Calculated properties

Q: What does PBEsol give for PbNbO3 in Pm-3m?
A: The electronic DOS in a window of about ±0.2 eV centered on the Fermi energy is 0.398 states/eV per atom, the G_H is 33.80 GPa, the aggregate Young's modulus Y (VRH) is 95.87 GPa, the single-crystal elastic constant C11 is 347.6 GPa, the single-crystal elastic constant C12 is 119.5 GPa and the single-crystal elastic constant C44 is 10.12 GPa.

Task: estimate the SCAN result for SnSi3 in P-3m1 (on the lattice of GeSi3).
Answer: electronic DOS in a window of about ±0.2 eV centered on the Fermi energy 0.083 states/eV per atom

Q: What does r²SCAN give for BaLaCd2Sn2 in P-3m1 (on the lattice of BaLaAu2Sn2)?
A: The electronic DOS in a window of about ±0.2 eV centered on the Fermi energy is 0.452 states/eV per atom, the directionally averaged bare plasma frequency is 2.728 eV, the Drude plasma frequency for light polarized in the basal plane is 3.224 eV, the intraband plasma frequency ω_p (E ∥ c) is 1.240 eV, the orientation-averaged ρλ product is 29.60 10⁻¹⁶ Ω m² and the ρλ perpendicular to the c-axis is 21.91 10⁻¹⁶ Ω m².

Task: estimate the AM05 result for V2Cu3Ir3 in P-6m2, hexagonal (at the lattice parameters of V2Ru3Ir3).
Answer: electronic DOS in a window of about ±0.2 eV centered on the Fermi energy 0.750 states/eV per atom

Q: What does AM05 give for Ti2FeIr2PdAl2 in P-4m2, tetragonal?
A: The electronic DOS in a window of about ±0.2 eV centered on the Fermi energy is 0.514 states/eV per atom, the spin polarisation of the electronic states near the Fermi level is 37.27 % and the largest local magnetic moment (spin contribution) is 0.761 μB.

Q: What does PBEsol give for SrPbFeTaO6 in F-43m (remark: not the ground state)?
A: The electronic DOS in a window of about ±0.2 eV centered on the Fermi energy is 0.151 states/eV per atom, the spin polarisation of the electronic states near the Fermi level is 12.92 % and the largest local magnetic moment (spin contribution) is 3.870 μB.

Task: estimate the r²SCAN result for Ti4GaN2S in P-6m2, hexagonal (at the lattice parameters of Ti4GaC2S).
Answer: electronic DOS in a window of about ±0.2 eV centered on the Fermi energy 0.535 states/eV per atom

Q: What does rVV10 give for germanium phosphide in R3m, rhombohedral?
A: The electronic DOS in a window of about ±0.2 eV centered on the Fermi energy is 0.071 states/eV per atom.

Q: What does rev-vdW-DF2 give for Pd7Ag in Fm-3m, cubic (remark: doubtful)?
A: The electronic DOS in a window of about ±0.2 eV centered on the Fermi energy is 1.563 states/eV per atom.

Q: What does SOGGA11 give for CaTaIr2Al in I-4m2, tetragonal?
A: The electronic DOS in a window of about ±0.2 eV centered on the Fermi energy is 0.679 states/eV per atom.

Q: What does HSE06 give for AlCuN in P4/nmm, tetragonal (under 12 GPa pressure)?
A: The electronic DOS in a window of about ±0.2 eV centered on the Fermi energy is 0.071 states/eV per atom.

Task: estimate the PBEsol result for B19 MoIr ((001) plane strained biaxially by -1%).
Answer: electronic DOS in a window of about ±0.2 eV centered on the Fermi energy 0.677 states/eV per atom, Fermi-surface average of v_F 5.677 10⁵ m/s, E(ε) − E(0) 6.707 meV/atom and average in-plane normal stress (+ tensile, − compressive) -7.618 GPa

Q: What does LAK give for NbPd2 in Immm, orthorhombic ((100) plane strained biaxially by -1%)?
A: The electronic DOS in a window of about ±0.2 eV centered on the Fermi energy is 0.570 states/eV per atom and the Fermi-surface average of v_F is 5.666 10⁵ m/s.

Task: estimate the GAM result for NiAs-type IrSn in P63/mmc, hexagonal.
Answer: electronic DOS in a window of about ±0.2 eV centered on the Fermi energy 0.402 states/eV per atom and Fermi-surface average of v_F 7.579 10⁵ m/s

Q: What does r2SCAN+SOC give for Ta3MoAl2C2 in P3m1, trigonal?
A: The electronic DOS in a window of about ±0.2 eV centered on the Fermi energy is 0.327 states/eV per atom.

Task: estimate the rev-vdW-DF2 result for Zr2CoIr3In2 in C222, orthorhombic ((010) plane strained biaxially by +1%).
Answer: electronic DOS in a window of about ±0.2 eV centered on the Fermi energy 0.372 states/eV per atom

Task: estimate the TPSS result for TaNbV2C2 in P3m1.
Answer: electronic DOS in a window of about ±0.2 eV centered on the Fermi energy 0.432 states/eV per atom

Task: estimate the HISS+SOC result for Ti2NbCu in Fm-3m.
Answer: electronic DOS in a window of about ±0.2 eV centered on the Fermi energy 0.755 states/eV per atom and Fermi-surface average of v_F 3.316 10⁵ m/s

Task: estimate the LDA result for hexagonal WC in P-6m2.
Answer: electronic DOS in a window of about ±0.2 eV centered on the Fermi energy 0.152 states/eV per atom and Fermi-surface average of v_F 5.346 10⁵ m/s

Q: What does vdW-DF-cx give for PdSnF6 in R-3, rhombohedral (+1.5% biaxial strain in (0001), no Poisson relaxation)?
A: The electronic DOS in a window of about ±0.2 eV centered on the Fermi energy is 0.818 states/eV per atom.

Task: estimate the OFR2 result for B19 TiPd in Pmma, orthorhombic.
Answer: electronic DOS in a window of about ±0.2 eV centered on the Fermi energy 1.101 states/eV per atom and Fermi-surface average of v_F 3.111 10⁵ m/s

Task: estimate the SOGGA11 result for AuGaTe2 in P3m1, trigonal.
Answer: electronic DOS in a window of about ±0.2 eV centered on the Fermi energy 0.608 states/eV per atom

Q: What does r²SCAN give for RuAl3 in P-3m1, trigonal?
A: The electronic DOS in a window of about ±0.2 eV centered on the Fermi energy is 0.510 states/eV per atom, the directionally averaged bare plasma frequency is 7.086 eV, the Drude plasma frequency for light polarized in the basal plane is 6.707 eV, the intraband plasma frequency ω_p (E ∥ c) is 7.788 eV, the orientation-averaged ρλ product is 8.060 10⁻¹⁶ Ω m² and the ρλ perpendicular to the c-axis is 8.758 10⁻¹⁶ Ω m².

Q: What does rev-vdW-DF2 give for BaHfAs2 in R-3m, rhombohedral?
A: The electronic DOS in a window of about ±0.2 eV centered on the Fermi energy is 0.162 states/eV per atom, the Fermi-surface average of v_F is 5.721 10⁵ m/s, the G_H is 40.61 GPa, the aggregate Young's modulus Y (VRH) is 101.3 GPa, the single-crystal elastic constant C11 is 113.9 GPa and the single-crystal elastic constant C12 is 31.81 GPa.